Calculated properties

We ran DFT-r2SCAN on rhombohedral Ag$_2$F$_3$ (space group R-3c) and found that its formation energy is -1.22 eV atom⁻¹.
When the (001) face of orthorhombic Fe$_4$Sn$_4$Zr$_3$ (space group Pnma) is calculated with DFT-r2SCAN, the work function is 4.17 eV.
We ran r2SCAN+rVV10 on rhombohedral IrOs$_3$Te$_8$ (space group R-3) and found that its formation energy is -0.19 eV atom⁻¹.
When ilmenite FeO$_3$Ti (space group R-3) is calculated with DFT-HSE06, the max. atomic moment is 3.45 Bohr magnetons, the net magnetization is 0.00 T and the ferromagnetic stabilization energy relative to the lowest competing magnetic order is -8 meV per magnetic atom. As measured, it has an ordered moment of 4 μB (for Fe, approximate, neutron diffraction).
When CuTaO3 (space group R-3c) is calculated with the RPA on the bulk modulus (on r2SCAN's orbitals), the random phase approximation (RPA) bulk modulus B is 215 GPa.
We ran derived from the RPA on the spins' coupling (on r2SCAN+U's orbitals) on orthorhombic CoCsO$_2$ (space group Cmce) and found that its abs(ΔE$_{RPA}$) between FM and the lowest-lying non-FM ordering is 175 meV per magnetic atom.
When orthorhombic Pt$_7$Sc$_4$Si$_2$ (space group Pbam) is calculated with DFT-r2SCAN, the formation energy is -1.26 eV atom⁻¹.
When orthorhombic LiN$_2$V (space group Pna2$_1$) is calculated with DFT-HSE06, the computed band gap is 2.28 eV.
We ran DFT-r2SCAN on hexagonal NV$_2$ and found that its ρ$_{calc}$ is 6.21 g cm⁻³, its signed distance to the hull of all other phases (positive above) is -119 meV atom⁻¹, its cohesive energy is 5.80 eV atom⁻¹ and its DOS(E$_F$) is 0.51 per eV per atom. Experimentally, it has a density of 5.99 g/cm³ (hexagonal, theoretical density).
When Mn7GeN2 (space group P4/mmm) is calculated with r2SCAN with spin-orbit coupling, self-consistent, the magnetic anisotropy energy density K calculated self-consistently with r²SCAN is -0.80 MJ/m³ and the MAE per magnetic atom (r2SCAN, self-consistent) is -0.090 meV.
When orthorhombic N$_6$Ti$_4$Y (space group Cmcm) is calculated with DFT-r2SCAN, the B$_0$ is 238 GPa.
When tetragonal PdZnZr$_6$ (space group I4/mmm) is calculated with DFT-r2SCAN, the total magnetic moment per atom is 0.00 μ_B/atom.
When orthorhombic AgGa$_2$Tb (space group Cmcm) is calculated with DFT-HSE06 (remark: 4f levels left out), the computed band gap is 0.00 eV.
We ran DFT-HSE06 on elpasolite F$_6$NaRb$_2$Y (space group Fm-3m) and found that its computed direct band gap is 8.84 eV.
We ran DFT-r2SCAN on the (111) face of cubic AgCu$_2$Mn (space group Fm-3m) and found that its specific surface energy is 1.55 J m-2.
We ran DFT-r2SCAN on rhombohedral CaHfN$_2$ (space group R-3m) and found that its total magnetic moment per atom is 0.00 μ_B/atom.
When MgZn2-type Ru$_2$Sc is calculated with DFT-r2SCAN, the ρ$_{calc}$ is 8.48 g cm⁻³, the cohesive energy is 5.94 eV atom⁻¹ and the DOS(E$_F$) is 1.012 per eV per atom.
When tetragonal Al$_5$Mn$_2$Sc (space group I4/mmm) is calculated with DFT-r2SCAN, the max. atomic moment is 3.10 Bohr magnetons, the net magnetization is 0.00 T, the spin polarization ratio at the Fermi energy (absolute value) is 0.00 % and the ferromagnetic stabilization energy relative to the lowest competing magnetic order is -13 meV per magnetic atom.
When the (11-2) face of monoclinic Al$_2$Se$_2$Te (space group Cc) is calculated with DFT-r2SCAN, the specific surface energy is 0.35 J m-2.
When orthorhombic BiBrO$_2$Ra (space group Cmcm) is calculated with DFT-HSE06, the computed direct band gap is 4.12 eV.
When orthorhombic Sr2Ge (space group Pnma) is calculated with DFT-HSE06, the computed direct band gap is 0.80 eV, the ρ$_{calc}$ is 4.04 g cm⁻³ and the signed distance to the hull of all other phases (positive above) is -52 meV atom⁻¹.
We ran DFT-r2SCAN on the (010) surface of CaSc4O6 (space group C2/m) and found that its specific surface energy is 1.08 J m-2.
When tetragonal O$_4$PbZr (space group I4$_1$/a) is calculated with HSEsol, the atomic volume is 11.7 Å³ per atom.
We ran DFT-HSE06 on monoclinic CdO$_3$Zn$_2$ (space group Cc) and found that its formation energy is -1.34 eV atom⁻¹.
We ran DFT-r2SCAN on Ruddlesden-Popper Ba2SnO4 (space group I4/mmm) and found that its mean linear thermal expansion coefficient at room temperature within the full quasi-harmonic approximation (r2SCAN) is 11.1 ppm/K, its fraction of the positive contribution to thermal expansion canceled by modes with negative Grüneisen parameters at room temperature (r2SCAN) is 0.00 %, its r²SCAN coefficient of thermal expansion along the direction of lowest expansion at room temperature is 10.4 ppm/K and its largest principal value of the r²SCAN thermal expansion tensor at room temperature is 10.6 ppm/K.
When orthorhombic Ce$_3$CoGe$_3$ (space group Imm2) (double counting: following, bands: pbesol, kelvin: 600) is calculated with PBEsol+DMFT at 600 K with no 4f levels on trivalent Ce, the proportion of states on the magnetic ions at the poorer edge of the DMFT band gap, defined as 0 if the gap is absent or set by a broad band is 0.00 %.
When the (011) face of monoclinic IrO$_6$Y$_2$ (space group P2$_1$/c) is calculated with DFT-r2SCAN, the specific surface energy is 0.83 J m-2.
We ran DFT-r2SCAN on Ca2RuH6 (space group Fm-3m) and found that its ρ$_{calc}$ is 3.35 g cm⁻³, its signed distance to the hull of all other phases (positive above) is -265 meV atom⁻¹ and its cohesive energy is 3.43 eV atom⁻¹. Experimentally, Ca2RuH6 (Fm-3m) has a density of 3.32 g/cm³ (fluorite-type metal lattice).
When tetragonal Fe$_4$Ge$_2$Sc (space group P4$_2$/mnm) is calculated with DFT-r2SCAN, the formation energy is -0.23 eV atom⁻¹.
When tetragonal AgAlSe$_4$Sn (space group I-4) is calculated with r2SCAN+rVV10, the atomic volume is 26.7 Å³ per atom.
We ran DFT-r2SCAN on monoclinic RuY$_2$ (space group P2$_1$/m) (non-spin-polarized) and found that its formation energy is -0.28 eV atom⁻¹.
When D024 Pt$_3$Zr (space group P6$_3$/mmc) is calculated with DFT-r2SCAN, the total magnetic moment per atom is 0.00 μ_B/atom.